Calculated properties

intermetallic NbCr₃ (Immm); TM; E_f 0.15 eV atom⁻¹
ZrPtS3Te (P3m1), -1% biaxial strain in the (0001) plane; HSE06+D3(BJ); calculated smallest direct gap 0.998 eV; E_strain 2.302 meV/atom; average of the two in-plane principal stresses (tension taken as positive) -1.721 GPa